Computed values

- Ni2Si2Zr (space group I4/mmm), Ta_Zr, substitution level 1/5: r2SCAN meta-GGA a-axis lattice constant 3.709 Å, c lattice constant 9.710 Å, ⟨d_NN⟩ (dopant site, 16-fold coordination) 2.950 Å, change in average atomic volume -1.468 %
- β′-MoO3 (space group P21/c), Co_Mo (site 1 of 2), substitution level 1/8: r2SCAN meta-GGA a-axis lattice constant 7.385 Å, cell length b 7.323 Å, c lattice constant 10.60 Å, ⟨d_NN⟩ (dopant site, 6-fold coordination) 1.882 Å, change in average atomic volume -4.073 %
- Zn2GePbAs4 (space group Fmm2): r2SCAN meta-GGA a-axis lattice constant 8.263 Å, cell length b 8.263 Å, c lattice constant 11.48 Å, ρ 6.020 g/cm^3, mean distance to the closest neighbouring atom 2.486 Å, mean separation ⟨d⟩ between zinc and its 4 closest neighbors 2.453 Å
- O3PbSn (space group R3c): HSE06 hybrid DFT a-axis lattice constant 5.774 Å, c lattice constant 14.17 Å, ρ 9.104 g/cm^3, mean distance to the closest neighbouring atom 2.135 Å, mean separation ⟨d⟩ between tin and its 6 closest neighbors 2.067 Å [experiment: O3PbSn (phase not stated): density = 8.1 g/cm³]